{"formula": "MgAuZn2Se4 (magnesium gold zinc selenide)", "sg": "I-42m", "xc": "hybrid DFT (HSE06)", "E_form [eV atom⁻¹]": -0.65}